Calculated properties

| Compound | Symmetry | Case | Theory | Result |
|---|---|---|---|---|
| HfTa2Nb5N8 | P1 | neutral N vacancy (site 1 of 8), 32-atom cell | r²SCAN+SOC | density of states within about 0.4 eV of the Fermi level 0.254 states/eV per atom |
| Y4RuPt3 | P4/mmm | La substituting for Y (14-fold site), 1/16 substitution | HSE06 | substitution energy 0.58 eV |
| Sr2SbBr | I41/amd | - | r²SCAN+SOC | theoretical smallest direct gap 1.295 eV |
| CaHgSn | - | (10-10) surface slab, around 8 angstroms thick, outermost mercury swapped out for cadmium | HISS+SOC | work function 4.13 eV |
| Hf5NbN6 | R32 | vanadium substituting for Hf (site 2 of 2), 1/20 substitution | mTASK | density of states within about 0.4 eV of the Fermi level 0.269 states/eV per atom |
| baddeleyite-type TaNO | - | Se substituting for Ta, 1/8 substitution | HSE06 | lattice constant a 4.982 Å; lattice constant b 5.068 Å; lattice constant c 5.200 Å; mean distance from the doped site to its 7 nearest neighbours 2.201 Å; change in volume per atom 1.804 % |
| MAX-phase Hf2AlC(10-10) | - | d_slab = 11.2 Å | r²SCAN | work function 3.87 eV |
| ScBN2(11-20) | P3m1 | d_slab = 9.1 Å | HSE06 | mean distance to the nearest neighbour 1.599 Å; distance between the film's outermost nuclei 7.980 Å; shortest distance between two atoms 1.446 Å |
| Zr3NbN3(001) | Cmcm | d_slab = 6.9 Å | r²SCAN+SOC | theoretical band gap 0.00 eV |
| Ca2Pd2Bi(100) | C2/c | d_slab = 4.9 Å | HSE06 | theoretical band gap 0.00 eV |
| Ba2VO4 | P21/c | Br substituting for O (site 4 of 4), 1/16 substitution | CAM-B3LYP | theoretical widest gap near the Fermi level 5.872 eV; theoretical gap between filled and empty levels 5.872 eV; net spin moment of the cell 5 μB; largest spin moment on one atom 1.329 μB |
| WPt2 | Cmcm | (001) surface, 4.5 Å film | r²SCAN+SOC | work function 5.19 eV |